Calculations on Ag4SnSb (silver tin antimonide) in P4mm, no. 99 with HSE06 yield a density of states within about 0.2 eV of the Fermi level of 0.296 states/eV per atom, a shear modulus (Hill average) of 10.80 GPa, a Young's modulus (Hill average) of 30.90 GPa, an elastic constant C11 of 97.84 GPa, an elastic constant C12 of 53.57 GPa and an elastic constant C13 of 59.38 GPa.
Calculations on NbCo4Mo in C2/m with PBEsol+SOC yield a density of states within about 0.2 eV of the Fermi level of 1.402 states/eV per atom, a largest spin moment on one atom of 0.844 μB and a largest orbital moment on one atom, in size of 0.057 μB.
With optB88-vdW, we obtain for MoPd intermetallic in Pmma, no. 51 a density of states within about 0.2 eV of the Fermi level of 0.843 states/eV per atom and a mean Fermi velocity of 3.581 10⁵ m/s.
With PBEsol, we obtain for digadolinium carbide in R-3m, no. 166 (uniaxially strained by -2% along [0001]) a density of states within about 0.2 eV of the Fermi level of 0.633 states/eV per atom, a mean Fermi velocity of 2.921 10⁵ m/s, a spin polarisation near the Fermi level of -3.33 %, a largest spin moment on one atom of 7.085 μB, an energy relative to the unstrained cell of 1.594 meV/atom and a uniaxial stress, positive in tension of -1.386 GPa.
With r²SCAN, we obtain for Ta2Cr intermetallic in I4/mmm, no. 139 (uniaxially strained by +1% along [110]) a density of states within about 0.2 eV of the Fermi level of 1.099 states/eV per atom, a mean Fermi velocity of 3.864 10⁵ m/s, an energy relative to the unstrained cell of 0.410 meV/atom and a uniaxial stress, positive in tension of 0.751 GPa.
Calculations on Ti6IrPt intermetallic in Pm-3, no. 200 with PBEsol yield a density of states within about 0.2 eV of the Fermi level of 1.289 states/eV per atom.
With r²SCAN, we obtain for CuFO in C2/m, no. 12 (remark: doubtful) a density of states within about 0.2 eV of the Fermi level of 0.247 states/eV per atom and a spin polarisation near the Fermi level of -99.40 %.
Calculations on Nb2WTe6 (niobium tungsten telluride) in C2/m, no. 12 with LDA (remark: doubtful) yield a density of states within about 0.2 eV of the Fermi level of 0.336 states/eV per atom.
With HSE06, we obtain for SrHg4Ge3 in P4/mmm a density of states within about 0.2 eV of the Fermi level of 0.216 states/eV per atom, a shear modulus (Hill average) of 15.03 GPa, a Young's modulus (Hill average) of 40.93 GPa, an elastic constant C11 of 62.45 GPa, an elastic constant C12 of 45.15 GPa and an elastic constant C13 of 39.76 GPa.
Calculations on sulvanite-type Cu3NbTe4 with PBEsol yield a density of states within about 0.2 eV of the Fermi level of 0.234 states/eV per atom.
With r²SCAN, we obtain for WRu2Co intermetallic in R-3m, no. 166 (keeping the WMo2Co lattice) a density of states within about 0.2 eV of the Fermi level of 0.921 states/eV per atom, a mean Fermi velocity of 4.117 10⁵ m/s, a spin polarisation near the Fermi level of -30.57 % and a largest spin moment on one atom of 2.106 μB.
Calculations on SSe5V3 in Cm, no. 8 (keeping the Mo3SSe5 lattice) with rev-vdW-DF2 yield a density of states within about 0.2 eV of the Fermi level of 0.453 states/eV per atom, a spin polarisation near the Fermi level of -23.63 % and a largest spin moment on one atom of 0.850 μB.
Calculations on AsNpTe in P4/nmm, no. 129 (under uniaxial strain of +3% in the [001] direction, other dimensions fixed) with LDA yield a density of states within about 0.2 eV of the Fermi level of 3.015 states/eV per atom, a spin polarisation near the Fermi level of 93.48 % and a largest spin moment on one atom of 3.559 μB.
With TASK, we obtain for chromium dioxide in R3m, no. 160 (keeping the MoO2 lattice) a density of states within about 0.2 eV of the Fermi level of 0.316 states/eV per atom and a mean Fermi velocity of 2.312 10⁵ m/s.
Calculations on Sr2AuGa intermetallic in R3m, no. 160 with PBEsol yield a density of states within about 0.2 eV of the Fermi level of 0.698 states/eV per atom and a mean Fermi velocity of 3.829 10⁵ m/s.
Calculations on MoWGe4 (molybdenum tungsten germanide) in F222, no. 22 with LDA yield a density of states within about 0.2 eV of the Fermi level of 0.435 states/eV per atom.
Calculations on Rh2NiCuAl4 intermetallic in Amm2, no. 38 (under 5 GPa) with r²SCAN yield a density of states within about 0.2 eV of the Fermi level of 0.357 states/eV per atom.
With r²SCAN, we obtain for In3AlP4 (indium aluminum phosphide) in R-3m, no. 166 (under 6 GPa) (remark: doubtful: the k-mesh, or the interpolation on it, may be too coarse) a density of states within about 0.2 eV of the Fermi level of 0.400 states/eV per atom.
With BEEF-vdW, we obtain for CdCuSc3Si2Zn2 in Amm2, no. 38 a density of states within about 0.2 eV of the Fermi level of 0.320 states/eV per atom.
With r²SCAN, we obtain for FeNi5 intermetallic in P-62m, no. 189 a density of states within about 0.2 eV of the Fermi level of 0.910 states/eV per atom, a spin polarisation near the Fermi level of -68.65 % and a largest spin moment on one atom of 3.046 μB.
With HISS, we obtain for Zr6NiBi2 in P-62m a density of states within about 0.2 eV of the Fermi level of 0.498 states/eV per atom.
With HSE06, we obtain for Pt5Au in P4/mmm a density of states within about 0.2 eV of the Fermi level of 0.657 states/eV per atom.
With r²SCAN+SOC, we obtain for AuCu I (-1.5% isotropic strain within the (100) plane) a density of states within about 0.2 eV of the Fermi level of 0.290 states/eV per atom, a mean Fermi velocity of 11.01 10⁵ m/s, an energy relative to the unstrained cell of 3.310 meV/atom and a mean in-plane stress, positive in tension of -1.833 GPa.
Calculations on tantalum carbide in P-62m, no. 189 with PBEsol yield a density of states within about 0.2 eV of the Fermi level of 0.598 states/eV per atom.
With HSE06, we obtain for CoNiAl2 intermetallic in Fm-3m, no. 225 a density of states within about 0.2 eV of the Fermi level of 0.176 states/eV per atom, a spin polarisation near the Fermi level of 21.61 %, a shear modulus (Hill average) of 101.3 GPa, a Young's modulus (Hill average) of 248.4 GPa, an elastic constant C11 of 249.1 GPa and an elastic constant C12 of 102.8 GPa.
Calculations on orthorhombic CuO2Sr (under 10 GPa) with r²SCAN yield a density of states within about 0.2 eV of the Fermi level of 0.163 states/eV per atom.
Calculations on Mo3Ir4Co intermetallic in Cmm2, no. 35 with PBEsol yield a density of states within about 0.2 eV of the Fermi level of 1.030 states/eV per atom, a shear modulus (Hill average) of 147.4 GPa, a Young's modulus (Hill average) of 383.7 GPa, a Poisson's ratio (Hill average) of 0.301, a longitudinal speed of sound in a polycrystal of 5.611 km/s and a transverse speed of sound in a polycrystal of 2.993 km/s.
With r²SCAN, we obtain for LaCuPb intermetallic in P63mc, no. 186 (-0.75% isotropic strain within the (10-10) plane) a density of states within about 0.2 eV of the Fermi level of 0.189 states/eV per atom, an energy relative to the unstrained cell of 0.993 meV/atom and a mean in-plane stress, positive in tension of -0.842 GPa.
With HLE17, we obtain for Nb3W2Mo3 intermetallic in Immm, no. 71 (+2% isotropic strain within the (001) plane) a density of states within about 0.2 eV of the Fermi level of 0.540 states/eV per atom.
Calculations on Pd2CuSn intermetallic in P4/mmm, no. 123 (keeping the Pd2AgSn lattice) with PBEsol yield a density of states within about 0.2 eV of the Fermi level of 0.629 states/eV per atom.
Calculations on beta-W-type InNb3 (uniaxially strained by +1.5% along [110]) with r²SCAN yield a density of states within about 0.2 eV of the Fermi level of 1.375 states/eV per atom, an energy relative to the unstrained cell of -1.381 meV/atom and a uniaxial stress, positive in tension of -0.667 GPa.
With PBEsol, we obtain for Ni2AuIn intermetallic in P4/mmm, no. 123 a density of states within about 0.2 eV of the Fermi level of 0.316 states/eV per atom and a mean Fermi velocity of 3.969 10⁵ m/s.